Calculated properties

Task: estimate the PBEsol result for Pd substituting for Cu at the Σ5 (310)[001] symmetric tilt grain boundary in θ-CuAl2 (one solute atom per 0.91 nm²) (remark: not checked against measurements).
Answer: segregation energy from a substitutional site in bulk CuAl2 (negative if bound) (most stable site) -0.05 eV